Relaxed structures from a DFT study of Ir(EtCp)(chd) adsorbed on Ir(111) precovered with 5.6 CO per nm²

They can include metastable forms and reference structures, such as a clean host or a free molecule. Learned potentials proposed many of the starting structures, and made any amorphous part.

A slab (C22H17Ir151O9), relaxed in rev-vdW-DF2 with the first 100 atoms held:
199
Lattice="13.643 0 0 -6.8215 11.8152 0 0 0 32.5" pbc="T T F"
Ir 1.364 0.788 6
Ir 4.093 0.788 6
Ir 6.821 0.788 6
Ir 9.55 0.788 6
Ir 12.279 0.788 6
Ir 0 3.151 6
Ir 2.729 3.151 6
Ir 5.457 3.151 6
Ir 8.186 3.151 6
Ir 10.914 3.151 6
Ir -1.364 5.514 6
Ir 1.364 5.514 6
Ir 4.093 5.514 6
Ir 6.822 5.514 6
Ir 9.55 5.514 6
Ir -2.729 7.877 6
Ir 0 7.877 6
Ir 2.729 7.877 6
Ir 5.457 7.877 6
Ir 8.186 7.877 6
Ir -4.093 10.24 6
Ir -1.364 10.24 6
Ir 1.364 10.24 6
Ir 4.093 10.24 6
Ir 6.822 10.24 6
Ir 0 0 8.228
Ir 2.729 0 8.228
Ir 5.457 0 8.228
Ir 8.186 0 8.228
Ir 10.914 0 8.228
Ir -1.364 2.363 8.228
Ir 1.364 2.363 8.228
Ir 4.093 2.363 8.228
Ir 6.822 2.363 8.228
Ir 9.55 2.363 8.228
Ir -2.729 4.726 8.228
Ir 0 4.726 8.228
Ir 2.729 4.726 8.228
Ir 5.457 4.726 8.228
Ir 8.186 4.726 8.228
Ir -4.093 7.089 8.228
Ir -1.364 7.089 8.228
Ir 1.364 7.089 8.228
Ir 4.093 7.089 8.228
Ir 6.821 7.089 8.228
Ir -5.457 9.452 8.228
Ir -2.729 9.452 8.228
Ir 0 9.452 8.228
Ir 2.729 9.452 8.228
Ir 5.457 9.452 8.228
Ir 0 1.575 10.456
Ir 2.729 1.575 10.456
Ir 5.457 1.575 10.456
Ir 8.186 1.575 10.456
Ir 10.914 1.575 10.456
Ir -1.364 3.938 10.456
Ir 1.364 3.938 10.456
Ir 4.093 3.938 10.456
Ir 6.822 3.938 10.456
Ir 9.55 3.938 10.456
Ir -2.729 6.301 10.456
Ir 0 6.301 10.456
Ir 2.729 6.301 10.456
Ir 5.457 6.301 10.456
Ir 8.186 6.301 10.456
Ir -4.093 8.665 10.456
Ir -1.364 8.665 10.456
Ir 1.364 8.665 10.456
Ir 4.093 8.665 10.456
Ir 6.821 8.665 10.456
Ir -5.457 11.027 10.456
Ir -2.729 11.027 10.456
Ir 0 11.027 10.456
Ir 2.729 11.027 10.456
Ir 5.457 11.027 10.456
Ir 1.364 0.788 12.684
Ir 4.093 0.788 12.684
Ir 6.821 0.788 12.684
Ir 9.55 0.788 12.684
Ir 12.279 0.788 12.684
Ir 0 3.151 12.684
Ir 2.729 3.151 12.684
Ir 5.457 3.151 12.684
Ir 8.186 3.151 12.684
Ir 10.914 3.151 12.684
Ir -1.364 5.514 12.684
Ir 1.364 5.514 12.684
Ir 4.093 5.514 12.684
Ir 6.822 5.514 12.684
Ir 9.55 5.514 12.684
Ir -2.729 7.877 12.684
Ir 0 7.877 12.684
Ir 2.729 7.877 12.684
Ir 5.457 7.877 12.684
Ir 8.186 7.877 12.684
Ir -4.093 10.24 12.684
Ir -1.364 10.24 12.684
Ir 1.364 10.24 12.684
Ir 4.093 10.24 12.684
Ir 6.822 10.24 12.684
Ir 2.722 0.015 14.905
Ir 5.459 0.006 14.889
Ir 8.188 0.007 14.895
Ir -1.365 2.37 14.896
Ir 1.371 2.359 14.898
Ir 4.081 2.356 14.907
Ir 6.839 2.372 14.935
Ir 9.538 2.362 14.899
Ir -2.716 4.726 14.924
Ir -0.016 4.728 14.911
Ir 2.727 4.734 14.897
Ir 5.461 4.72 14.9
Ir 8.181 4.715 14.902
Ir -4.089 7.083 14.895
Ir -1.373 7.071 14.913
Ir 1.373 7.093 14.934
Ir 4.075 7.086 14.908
Ir 6.818 7.093 14.894
Ir -2.73 9.448 14.891
Ir 0.01 9.443 14.904
Ir 2.722 9.44 14.904
Ir 8.163 9.445 14.907
Ir 5.465 9.457 14.93
Ir 4.096 11.808 14.899
Ir 6.81 11.802 14.903
Ir 0.001 1.572 17.046
Ir 10.92 1.578 17.044
Ir 4.09 3.928 17.049
Ir 5.457 6.302 17.046
Ir 8.183 6.3 17.042
Ir 2.731 11.025 17.049
Ir 5.443 1.557 17.065
Ir 1.372 3.937 17.051
Ir 9.548 3.933 17.057
Ir -0.007 6.301 17.073
Ir -4.074 8.693 17.056
Ir -1.383 8.688 17.067
Ir 4.087 8.663 17.065
Ir -5.443 11.024 17.064
Ir -2.723 11.022 17.065
Ir -0.023 11.035 17.058
Ir 2.728 1.571 17.321
Ir 8.198 1.558 17.301
Ir -1.346 3.922 17.304
Ir 6.814 3.962 17.305
Ir -2.743 6.33 17.303
Ir 2.738 6.282 17.304
Ir 6.836 8.646 17.295
Ir 1.351 8.693 17.303
Ir 5.449 11.051 17.306
C 8.445 1.446 19.122
C 2.555 1.579 19.149
C -1.229 3.764 19.136
C 6.775 4.171 19.134
C 2.829 6.103 19.136
C -3.021 6.302 19.119
C 6.905 8.426 19.12
C 1.337 8.851 19.138
C 5.393 11.187 19.142
H -2.215 11.482 19.848
H -0.464 11.475 19.832
H -2.281 8.824 20.118
O 8.623 1.379 20.265
O 2.413 1.579 20.301
O -1.152 3.666 20.287
O 6.759 4.315 20.284
O 2.883 5.983 20.287
O -3.23 6.261 20.26
O 6.944 8.274 20.27
O 1.345 8.958 20.291
O 5.369 11.273 20.297
H 5.45 1.913 20.466
C -1.337 11.563 20.517
C -1.809 9.073 21.068
C 5.507 1.105 21.208
C -1.327 10.379 21.421
H -5.4 10.263 21.455
H 6.433 1.252 21.782
H 4.651 1.212 21.889
H -1.848 7.136 22.209
C -1.589 8.19 22.173
H 8.493 8 22.541
C -5.036 10.151 22.477
H 2.423 0.432 22.733
C -0.806 10.293 22.759
Ir -2.962 9.78 22.86
C -4.913 8.883 23.139
C -0.942 8.938 23.216
C -4.472 11.261 23.192
H -0.357 11.109 23.319
H -0.617 8.547 24.175
C -3.872 10.913 24.452
C 8.459 8.765 24.627
H 7.366 8.703 24.786
H -3.27 11.69 24.933
H 8.878 7.815 24.992
C -4.581 9.959 25.398
H -5.367 10.513 25.943
H -3.866 9.608 26.157
